Simulation summary

As measured, Ta2O5 (phase not stated) has an electron affinity of 3.2 eV. HSE06@PBE gives the (010) surface of Ta2O5 (space group Pmmn) (19.7 Å film) an electron affinity (EA) of 3.90 eV. PBEsol predicts that the (10-10) surface of ZrSiC2 (space group P63mc) (14.2 Å film) has a VBM depth below vacuum of 3.24 eV. MACE-MPA-0 (machine-learned potential) predicts that CoCu$_5$ (space group No. 10) has a bulk modulus K of 139 GPa. r²SCAN+D4 predicts that a freestanding sheet of BiSb$_3$Te$_6$ (space group No. 6) (number of layers: 1) (remark: doubtful: it includes the strain energy of another functional's geometry) has a ΔH$_f$ of -0.12 eV per atom. PBEsol predicts that Cl substituting for Se (site 3 of 4) in AlGaP2Se8 (space group C2) (12.5% Cl) has an average nearest-neighbor distance at the 2-coordinate dopant site of 2.740 Å and a relative change in volume per atom of 12.50 %. PBE predicts that ordered Cd$_{0.5}$Zn$_{0.5}$Al$_2$O$_4$ (space group No. 12) (remark: doubtful) has a harmonic mean of the directional hole effective masses of 1.808 mₑ. PBEsol gives a barium-on-lanthanum substitution in KLaO$_2$ (space group No. 166) (1 of 7 replaced) a unit cell dimension a of 3.711 Å, an average nearest-neighbor distance at the 6-coordinate dopant site of 2.628 Å and a relative change in volume per atom of 1.330 %. LDA predicts that ordered GeS$_{0.5}$Te$_{0.5}$ (space group No. 11) has a volume per atom of 22.7 Å3/atom. PBEsol gives the (100) surface of Ti$_2$GaSeS$_2$ (space group No. 5) (3.5 Å thin film) an E$_{surf}$ of 0.75 J/m². r2SCAN predicts that a neutral iodine self-interstitial in CsCl-type TlI (space group No. 221) (I-rich limit, 32-atom supercell) has a formation energy of 1.38 eV. In experiments on TiO2 (rutile, P42/mnm), the mean surface energy is 2.2 J/m² (anhydrous surface). PBEsol gives the (100) surface of TiO$_2$(B) (11.8 Å thin film) (remark: doubtful: it includes the strain energy of another functional's geometry) an E$_{surf}$ of 0.79 J/m². PBEsol gives the (111) surface of antifluorite Na$_2$Te (8.4 Å thin film) a VBM depth below vacuum of 4.17 eV. PBE gives the (100) surface of ordered SrHf$_{0.5}$Zr$_{0.5}$O$_3$ (space group No. 87) (5.8 Å thin film) an average distance from each atom to its closest neighbor of 2.099 Å, a separation of the film's two opposite outermost atomic planes of 4.773 Å and a shortest interatomic distance of 1.924 Å. PBEsol predicts that Ge$_4$SiC (space group No. 156) has an electronic density of states near the Fermi level (within about 0.4 eV) of 0.123 states/eV per atom. PBE predicts that the (11-20) surface of ZnSiN2 (space group P3m1) (7.7 Å film) has a VBM depth below vacuum of 5.20 eV. HSE06@PBE gives the (010) surface of ordered GeS$_{0.2}$Te$_{0.8}$ (space group No. 8) (6.2 Å thin film) a calculated band gap of 1.08 eV.